Computed values

* TiVO4 in Pmc2_1: DFT (PBE) magnetic moment 0.2 μ_B/atom
* GeSi2C2Sn in P3m1, (11-20) surface, 3.5 Å thick: DFT (PBE) electron affinity 4.1 eV
* ZrNb3C4 in R-3m, neutral boron at an interstitial site, 32-atom host supercell: DFT (PBEsol) density of states within about 0.4 eV of the Fermi energy 0.317 states/eV per atom
* B2AlN3 in I-4m2, (100) surface, 5.4 Å thick: PBE0@PBE theoretical smallest direct gap 5.035 eV